Calculated properties

formula, space group, case, method, result
Fe3CoMnNi, P4mm, -0.8% equibiaxial strain in (001), PET-OMat-S (machine-learned potential), ΔE vs. the undeformed cell 0.466 meV/atom; mean in-plane normal stress in the tension-positive convention -0.795 GPa
Eu2AuGe, Fm-3m, strained +1.5% in shear between [001] and [110], PET-OMat-S (machine-learned potential), ΔE vs. the undeformed cell 0.499 meV/atom; shear component of the stress tensor 0.407 GPa
AgCo4, I4/m, "biaxially strained by +3% in the (001) plane, cell otherwise fixed", DFT (PBEsol), ΔE vs. the undeformed cell 24.49 meV/atom; mean in-plane normal stress in the tension-positive convention 10.48 GPa
HfZr4CN4, R3m, "+1.5% uniaxial strain along [1-100], other dimensions held", MACE-MPA-0 (machine-learned potential), "ΔE vs. the undeformed cell 3.770 meV/atom; σ (uniaxial, tension positive) 6.458 GPa"
C14H4S12, P2_1, uniaxial [100] strain of -2.4%, r2SCAN+D3(BJ), "ΔE vs. the undeformed cell 0.685 meV/atom; σ (uniaxial, tension positive) -0.616 GPa"
Ag2HgSnSe4, Pmn21, +3% uniaxial strain along [010], SOGGA, "ΔE vs. the undeformed cell 2.746 meV/atom; σ (uniaxial, tension positive) 1.122 GPa"
ordered NiZr0.625Ti0.375, I4/mmm, strained +0.75% in shear between [100] and [001], EAM (force field), ΔE vs. the undeformed cell 0.223 meV/atom; shear component of the stress tensor 0.635 GPa
Cu2CdGeSe2Te2, C2, "biaxially strained by -2.4% in the (010) plane, cell otherwise fixed", MACE-MPA-0 (machine-learned potential), ΔE vs. the undeformed cell 9.937 meV/atom; mean in-plane normal stress in the tension-positive convention -2.623 GPa
AuCuBr6, R-3, -1% equibiaxial strain in (0001), r2SCAN meta-GGA, ΔE vs. the undeformed cell 0.490 meV/atom; mean in-plane normal stress in the tension-positive convention -0.276 GPa
L21 TaCo2Al, -, -0.5% equibiaxial strain in (001), PET-OMat-S (machine-learned potential), ΔE vs. the undeformed cell 0.607 meV/atom; mean in-plane normal stress in the tension-positive convention -1.390 GPa
Bi2O2Se, I4/mmm, strained +0.75% in shear between [001] and [100], DFT (PBEsol), ΔE vs. the undeformed cell 0.061 meV/atom; shear component of the stress tensor 0.146 GPa
CrCo3, I4/mmm, +0.5% equibiaxial strain in (001), SevenNet-0 (machine-learned potential), ΔE vs. the undeformed cell 0.175 meV/atom; mean in-plane normal stress in the tension-positive convention 0.517 GPa
TiRh4Al5, P4/mmm, -2.25% equibiaxial strain in (001), PET-OMat-S (machine-learned potential), ΔE vs. the undeformed cell 11.71 meV/atom; mean in-plane normal stress in the tension-positive convention -5.938 GPa
Sr2Cu2O5, Pbam, uniaxial [100] strain of +2.4%, HSE06 hybrid DFT, "ΔE vs. the undeformed cell 2.736 meV/atom; σ (uniaxial, tension positive) 2.908 GPa"
SeO2, Pmc21, "+1.5% biaxial strain in the (100) plane, other dimensions held", MACE-MPA-0+D3(BJ) (machine-learned potential), ΔE vs. the undeformed cell 0.979 meV/atom; mean in-plane normal stress in the tension-positive convention 0.670 GPa
Au2CuAgIn4Te8, Amm2, +1% equibiaxial strain in (001), PET-OMat-S+D3(BJ) (machine-learned potential), ΔE vs. the undeformed cell 0.704 meV/atom; mean in-plane normal stress in the tension-positive convention 0.361 GPa